Computed values

Q: What does ωB97M-V/C-PCM//B3LYP-D4 give for H$_3$PO$_4$-mediated Si–N bond scission in the SiCN model cluster Si(CH$_2$SiH$_3$)(OH)$_2$-NHSiH$_3$ in water (3 further explicit waters, etchant at 1 mol/L, associative path) (remark: this method missed its lab check; the change with temperature is unreliable; ωB97M-V's Si-N barriers are far below those from measured etch rates)?
A: The log10 of the Eyring rate per bond in s⁻¹ (80 °C, 1 mol/L of etchant) is 4.7 and the log10 of the Eyring rate per bond in s⁻¹ (160 °C, 1 mol/L of etchant) is 4.1.

Task: estimate the rev-vdW-DF2 result for gaseous Zn(C14H24N)(Et) (C14H24N has SMILES Cc1c(C)c(C)[c-](CCCN(C)C)c1C) (from the crystal with space group Pna21, 4 formula units per primitive cell).
Answer: dipole moment 4.24 D, mean Zn-C bond length 2.110 Å and mean Zn-N bond length 2.348 Å

Q: What does r2SCAN+rVV10 give for initially bare Si0.5Ge0.5(100), with buckled dimers (p(2×2)), after adsorbing 1.6 F per nm² (1.23 nm² cell) (remark: one random arrangement of the alloy; this method missed its lab check on level shifts)?
A: The highest occupied level of the slab's upper half (relative to vacuum) is -5.56 eV and the lowest unoccupied level of the slab's upper half (relative to vacuum) is -4.94 eV.

Q: What does PBEsol + Boltzmann transport with a constant relaxation time give for La3Os in Pnma (r2SCAN structure, axes c < a < b) (remark: the same calculation in r2SCAN missed its lab check on Hall coefficients for a constant mean free path)?
A: The ordinary weak-field Hall coefficient at 295 K (negative if electron-like) (field along a) is -4.64 ×10⁻¹⁰ m³/C, the ordinary weak-field Hall coefficient at 295 K (negative if electron-like) (field along b) is -5.82 ×10⁻¹⁰ m³/C, the ordinary weak-field Hall coefficient at 295 K (negative if electron-like) (field along c) is -21.2 ×10⁻¹⁰ m³/C and the ordinary weak-field Hall coefficient at 295 K (negative if electron-like) (averaged over directions) is -10.5 ×10⁻¹⁰ m³/C.

Q: What does r2SCAN+rVV10 give for a free-standing (101) film of 10 cation layers cut from polar orthorhombic (Pca21) HfO2 (polar axis c, bare) (remark: this method missed its lab check; it may have no barrier to the lower form; only metastable)?
A: The change from the bulk in the spacing between cation layers 1 and 2 (counted from the polarization's positive face) is 0.0 %, the change from the bulk in the spacing between cation layers 2 and 3 (counted from the polarization's positive face) is -4.3 %, the change from the bulk in the spacing between cation layers 3 and 4 (counted from the polarization's positive face) is -3.5 %, the change from the bulk in the spacing between cation layers 4 and 5 (counted from the polarization's positive face) is 3.9 %, the change from the bulk in the spacing between cation layers 5 and 6 (counted from the polarization's positive face) is 0.5 % and the change from the bulk in the spacing between cation layers 6 and 7 (counted from the polarization's positive face) is 0.3 %.

Q: What does transition-state theory on rev-vdW-DF2//r2SCAN+rVV10 give for the reaction O-H* + Ru(tmm)(CO)3 → O-Ru(CO)3(tmm·H)* (Ru(tmm)(CO)3 = tricarbonyl(trimethylenemethane)ruthenium) at a full inhibitor layer of butanethiol (bound by BuSH + OH* → C4H9S* + H2O; 5.2 per nm²) on amorphous InGaZnO$_4$ surface bearing 6.9 OH groups per nm² (1.16 nm² cell, gas at 10 Pa) (remark: not checked against measurements; from a constrained structure, not a true saddle; one patch of a glass that a learned potential made; the slab has a lower form; with estimated vibrations)?
A: The log10 of the rate constant of the reaction from the adsorbed state in s⁻¹ (250 °C) is -36.2.

Q: What does r2SCAN + T-matrix and Boltzmann transport give for oxygen incorporated on the nitrogen sublattice ($\mathrm{O_{N}}$) in wurtzite AlN in P6$_3$mc, No. 186 (charge -1, O relaxed off the site, no free-carrier scattering, 1e20 defects/cm³, averaged over directions) (remark: this method missed its lab check on dopants that give free carriers; the defect's scattering is probably a little low)?
A: The reduction of the lattice thermal conductivity at 300 K is 65 % and the added thermal resistivity at 300 K is 5.5 m K/kW.

Task: estimate the transition-state theory with Eckart tunneling on PBE0-D3(BJ)//ωB97X-D3(BJ) result for the abstraction reaction Al(C$_2$H$_5$)$_3$ + OH → Al(C$_2$H$_4$)(C$_2$H$_5$)$_2$ + H$_2$O in the gas phase (remark: in ωB97M-V at 300 °C it's limited by collisions, so only an upper bound; overstated, as the saddle lies below the reactants; the pair may be trapped as a complex).
Answer: log10 of the rate constant in cm³ molecule⁻¹ s⁻¹ (100 °C, high-pressure limit) -9.2, log10 of the rate constant in cm³ molecule⁻¹ s⁻¹ (200 °C, high-pressure limit) -9.2, log10 of the rate constant in cm³ molecule⁻¹ s⁻¹ (300 °C, high-pressure limit) -9.1 and log10 of the rate constant in cm³ molecule⁻¹ s⁻¹ (400 °C, high-pressure limit) -9.1